DFT results

TiNb3 (space group Fm-3m) was studied in GGA-PBEsol, where its mean density of states in a window of roughly ±0.4 eV centred on EF equals 1.614 states/eV per atom.

Se substituting for Cl (6-fold site) in RbCl2 (space group I4/mmm) (1 in 20) was studied in GGA-PBEsol (remark: doubtful: the cell's symmetry or starting geometry may have kept it from a lower structure), where its substitutional energy equals 2.5 eV.

Within rVV10, a neutral S antisite on the Sn site in PdSnS4 (space group C2/m) (supercell size: 36 atoms, reference: pure elements) is found to have a formation enthalpy of 2.6 eV.

The (11-20) surface of UCu2P2 (space group P-3m1) (7.7 Å film) was studied in GGA-PBEsol (remark: doubtful), where its net magnetic moment μ equals 0.4 μ_B/atom.